First-principles data

Compound & Symmetry & System & Method & Remark & Result \\
\hline
amorphous multicomponent oxide with In, Ga and Zn cations in a mole ratio of 2:1:1 & - & O atom (bonded to 3 In and 1 Ga; 2.81 Å from the defect) at an O vacancy holding one H (charge -1; as H on metal; the missing O was bonded to 2 In and 2 Zn; nearest metals Zn at 1.5 Å, In at 2.1 Å, In at 2.2 Å, Zn at 2.4 Å and In at 3.4 Å) & LAK on r2SCAN geometries & such values missed their lab check; a learned potential made the glass; it may ionize in a larger cell; metals trap two of the electrons, and in HSE06 such forms are almost never as stable as charge +1 & ¹⁷O quadrupolar coupling constant C_Q -3.51 MHz \\
SrTiO$_{3}$ (perovskite, 4 f.u. cell, 1 Hf in place of Ti) & - & biaxially strained (001) film, ε = +2%, space group P1, pseudo-cubic frame with a ≤ b & LDA & the same calculation in r2SCAN+rVV10 missed its lab check; for one orientation of the dopants; the cell is polar, so this may be a frozen ferroelectric's response; r2SCAN+rVV10 missed a lab check of how strain shifts anatase's soft mode; omits the quantum motion that keeps real SrTiO3 non-polar & polar soft-mode frequency ω$_{SM}$ along a 137 cm-1; soft TO mode frequency for E ∥ b 54 cm-1; c-axis soft-mode frequency 104 cm-1; proportion of the ionic dielectric response along a arising from the soft phonon 0.17; fraction of the b-axis ionic permittivity due to the soft mode 0.23; proportion of the ionic dielectric response along c arising from the soft phonon 0.56 \\
β-Si3N4 & P63/m & interstitial H next to interstitial H, in its lowest form at each charge & HSE06 & the pair may not be bound; not checked against measurements & (2+/0) level relative to the valence band maximum 1.39 eV; dε(+2/0)/dP, referenced to the VBM -11 meV/GPa; pressure coefficient of the (+2/0) transition level relative to the conduction band, as depth below the CBM 25 meV/GPa \\
Mo(110)-(2×1) with 0.5 ML of O in threefold hollow sites & - & Hf atom (bonded to 4 Cl, and to 2 O of the surface) of intact adsorbed HfCl4, surface coverage 0.89 nm⁻² & r2SCAN ΔSCF on r2SCAN+rVV10 geometries & not checked against measurements; at best metastable, as a reacted form is lower; less sure for a transition metal in a compound & Hf 4f7/2 chemical shift from hafnium bonded to 4 Cl in the free HfCl$_{4}$ molecule, vacuum-referenced by adding the adsorbate-free surface's work function -2.42 eV; initial-state Hf 4f7/2 CLS vs Hf bonded to 4 Cl in HfCl$_{4}$(g), after adding Φ of the adsorbate-free surface -0.06 eV; screening contribution ΔE$_{scr}$ to the Hf 4f7/2 XPS shift from Hf with 4 Cl nearest neighbours in HfCl$_{4}$ vapour, after adding the surface's pre-adsorption work function -2.36 eV \\
α-cristobalite SiO$_{2}$(101) with 4.9 single Si-OH groups per nm² & - & reaction Ge-O-H* + HfCl4 → Ge-O-HfCl3* + HCl (next cycle's ligand exchange; following O-H* + GeCl4 → O-GeCl3* + HCl and then O-GeCl3* + H2O → O-GeCl2(OH)* + HCl and then O-GeCl2(OH)* + H2O → O-GeCl(OH)2* + HCl and then O-GeCl(OH)2* + H2O → O-Ge(OH)3* + HCl; the grafted Ge is bonded to one O of the surface), 1.63 nm² surface cell & r2SCAN+rVV10 & - & Hf-O bond length of the newly formed bond in the product 1.92 angstrom \\
gaseous BH2(thf) & - & name: dihydrido(tetrahydrofuran)boron & ωB97M-V//ωB97X-D3(BJ) & not checked against measurements & adiabatic ionisation energy 4.57 eV \\
lone Mo adatom on a single pseudomorphic Mo layer supported on Ru(0001) & - & - & RPBE & the same calculation in r2SCAN+rVV10 missed its lab check on metal adatoms; the added element's arrangement is assumed & adsorption energy relative to the free atom (negative = bound) -4.789 eV \\
alpha-aluminum(III) oxide & R-3c & N$_{\mathrm{O}}$–v$_{\mathrm{Al}}$ complex, charge -1, spin 1/2, about C1 symmetry, nucleus: Al with 6 O at 1.84 to 1.96 Å, 2.72 Å from the atom with the most spin & DD-PBE0 on HSE06 geometries & - & ²⁷Al quadrupolar coupling constant 3.39 MHz; Voronoi spin population of the atom 0.008 electrons \\